Simulation summary

* Ge(100)-(2×1), with one H on each dimer atom, etch step (*Ge)2(*GeH)GeH + H2(g) → (*Ge)2GeH2 + *GeH2 (H2 breaking the Ge-Ge dimer bond), 1.28 nm² cell: r²SCAN+rVV10 Ge-H distance at the transition state (a bond that the reaction forms, shorter of two) 2.22 Å, Ge-H distance at the transition state (a bond that the reaction forms, longer of two) 2.71 Å, scissile H–H bond length in the transition-state geometry 0.78 angstrom, scissile Ge–Ge bond length in the transition-state geometry 3.86 angstrom, lower bound on the wavenumber of the unstable (imaginary) mode at the TS 291 cm⁻¹